{"compound": "Hf₆CN", "space_group": "P3̄1c", "method": "r²SCAN", "resistivity × MFP, worst axis [×10⁻¹⁶ Ω m²]": 24.1}